DFT results

PbAu2S2 (P41212) was studied in DD-RSH-CAM with spin-orbit coupling, where its calculated minimum direct energy gap less the fundamental gap with the dielectric-dependent range-separated hybrid DD-RSH-CAM equals 0.00 eV.

K2MnPoO6 (Fm-3m) was studied in PBE+U, where its site magnetic moment (max.) equals 3.11 μB, its saturation magnetization equals 0.00 T, its spin polarization ratio at the Fermi energy (absolute value) equals 0.0 % and its magnetic energy difference ΔE = E_other − EFM (lowest-energy other order) equals -5 meV per magnetic atom.

HgNbO3 (R-3) was studied in r2SCAN+U, where its enthalpy of formation equals -2.2 eV/atom.

Within r2SCAN+rVV10, FeNi2Pt (P4/mmm) is found to have a net magnetic moment μ of 1.3 μB per atom.